Computed values

- InBiSe in Pnma, No. 62: r²SCAN+rVV10 distance to the next valence band 0.00 eV
- In2SrO4 in Fd-3m, No. 227: r2SCAN distance to the next valence band 0.00 eV
- MgS in P63/m: r²SCAN+rVV10 distance to the next valence band 0.00 eV
- Sr4SbBr5 in Immm, No. 71: r²SCAN+rVV10 distance to the next valence band 0.21 eV
- double perovskite TaInCa2O6: r2SCAN distance to the next valence band 0.00 eV
- Na2TiO6H6 in R-3, No. 148: r²SCAN+rVV10 distance to the next valence band 0.00 eV
- C14H16N2S in P-1, No. 2: r²SCAN+rVV10 distance to the next valence band 0.15 eV
- LuLiSe2 in R-3m, No. 166: r2SCAN distance to the next valence band 0.00 eV
- Pm3NdCs4Se8 in R-3m, No. 166: r²SCAN+rVV10 distance to the next valence band 0.00 eV
- RbKMg2P2 in P4mm: r²SCAN+rVV10 distance to the next valence band 0.00 eV
- Ni3K2Te4 in Fmmm, No. 69: r²SCAN+rVV10 distance to the next valence band 0.64 eV
- RaAu2F12 in P-4m2: r²SCAN+rVV10 distance to the next valence band 0.00 eV